Mg4Ag2In (R-3m) by r2SCAN => bulk modulus 51 GPa